ZrHfO₄ (P-1), point defect Auᵢ, chemically ordered alloy, elemental reservoirs (Δμi = 0 for all species) by HSE06 hybrid DFT (remark: a lower state may be missing; not checked against measurements) -> defect formation energy E^f for a mid-gap Fermi level 5.60 eV, ground-state defect charge for EF − EV = Eg/2 1 e, formation energy in the +3 charge state with the Fermi level at the valence band maximum -1.48 eV, formation energy in the +1 charge state with the Fermi level at the valence band maximum 2.88 eV, formation energy in the -1 charge state with the Fermi level at the valence band maximum 10.51 eV